## Sr₂MgIr₄Sb₃ (space group P-4m2), neutral Vac_Sr, 30 atoms per supercell
GGA-PBEsol results
density of states within about 0.4 eV of the Fermi energy: 0.505 states/eV per atom

## Nb₂TiSe₆, P_Se (next to 1 Nb and 2 Ti) in a sheet, on 1 of 18 sublattice sites
r²SCAN+rVV10 results
density of states within about 0.4 eV of the Fermi energy: 0.453 states/eV per atom

## Np₂Se₅ (space group P4₂/nmc)
TM results
density of states within about 0.4 eV of the Fermi energy: 0.896 states/eV per atom
near-EF spin polarization: 84.47 %
maximum local spin moment: 3.369 μB

## UPt₄B (space group P6/mmm)
rev-vdW-DF2+SOC results
density of states within about 0.4 eV of the Fermi energy: 1.162 states/eV per atom
maximum local spin moment: 1.677 μB
maximum on-site orbital magnetic moment (absolute value): 2.260 μB

## PdCu₄Sb (space group F-43m)
rev-vdW-DF2 results
density of states within about 0.4 eV of the Fermi energy: 0.418 states/eV per atom

## TiCuAl (space group P-6m2), neutral Al_Cu, 36 atoms per supercell
r²SCAN+rVV10 results
density of states within about 0.4 eV of the Fermi energy: 0.647 states/eV per atom

## Fe4Co2Pt5Ni5 (space group Amm2), Ag substituting for Pt (next to 2 Co, 4 Fe, 2 Ni and 4 Pt), 1 in 10
GGA-PBEsol results
density of states within about 0.4 eV of the Fermi energy: 0.870 states/eV per atom
near-EF spin polarization: -51.25 %
total spin moment per cell: 39.98 μB
maximum local spin moment: 2.987 μB

## Au₂AgSn (space group P4/mmm), Cd_Ag, on 1 of 8 sublattice sites
HSE06 results
density of states within about 0.4 eV of the Fermi energy: 0.256 states/eV per atom